Hf2Zr2VMoNi2 (I4mm, tetragonal)
functional: r2SCAN
ρ_calc: 9.632 g/cc
mean nearest-neighbor separation: 2.790 Å
cell parameter a: 4.656 Å
c: 12.78 Å
average distance from Mo to its 14 nearest neighbors: 3.031 Å
average distance from V to its 14 nearest neighbors: 3.016 Å

Ti2AgAl3 (Cmmm, orthorhombic)
functional: PBEsol
remark: without LO-TO splitting
highest phonon wavenumber at q = 0 (without LO–TO splitting): 337 cm-1

Y4AgAl3 (Pmmm, orthorhombic)
functional: SOGGA
ΔEf: -0.4 eV per atom

ZrTaN2 (P-3m1, trigonal)
functional: PET-OMAD-S (machine-learned potential)
V/N: 11 Å³ per atom